Computed values

| compound | symmetry | theory | calculated band gap [eV] |
|---|---|---|---|
| BiC3N3H6S6 | P-1 | r2SCAN+rVV10 | 2.71 |
| YWB4 | Pbam, No. 55 | DFT-HSE06 | 0.42 |
| CaYMg2 | Fm-3m | DFT-r2SCAN | 0.00 |
| Ca3Co3(AsO4)4 | P2_1/c, No. 14 | DFT-HSE06 | 4.20 |
| Pu2Br8F | C2/m, No. 12 | DFT-HSE06 | 0.00 |
| C11H6ClO3P | P-1, No. 2 | DFT-HSE06 | 3.34 |
| ScCo2Ge2 | I4/mmm, No. 139 | DFT-r2SCAN | 0.00 |
| Ac2Pd2Au | Cmmm, No. 65 | DFT-r2SCAN | 0.00 |
| Ac2PtN2 | I4/mmm | DFT-HSE06 | 0.39 |
| Li4Ni3Fe3Sn2O16 | Cm, No. 8 | r2SCAN+U | 0.31 |
| ordered GeTe0.8Se0.2 | I4/mmm, No. 139 | GW (G₀W₀@HSE06) | 0.38 |
| LiLaOSe | P4/nmm | DFT-HSE06 | 3.70 |